Computed values

HSE06 run on zinc blende BP (F-43m), Ti atom occupying a B lattice site, defect charge +1, Ti relaxes away from the ideal site (remark: from a small supercell, whose images affect the defect strongly) finished: distance r(Ti–P) to the 3 nearest P atoms adjacent to Ti or to its site before relaxation = 2.22 angstrom, Ti–P stretching force constant for the 3 nearest P atoms among the neighbors of Ti and of its initial site = 16.8 eV/Å², distance r(Ti–B) to the 3 nearest B atoms adjacent to Ti or to its site before relaxation = 2.57 angstrom, Ti–B stretching force constant for the 3 nearest B atoms among the neighbors of Ti and of its initial site = 1.4 eV/Å², titanium–phosphorus separation for the 4th closest P in the combined coordination environment of Ti and its unrelaxed site = 2.65 angstrom, longitudinal spring constant between titanium and its 4th nearest phosphorus atom among the neighbors of its relaxed and initial positions = 3.3 eV/Å²
r2SCAN run on cubic InP (F-43m), Ti atom occupying an In lattice site, q = +1 finished: Ti-P bond length (4 nearest P atoms) = 2.42 angstrom, k_stretch(Ti–P) for the 4 nearest P atoms = 6.7 eV/Å²
PBEsol run on zinc blende GaP, Ti atom occupying a Ga lattice site, q = +1 (remark: from a small supercell, whose images affect the defect strongly) finished: Ti-P bond length (4 nearest P atoms) = 2.38 angstrom, k_stretch(Ti–P) for the 4 nearest P atoms = 8.1 eV/Å²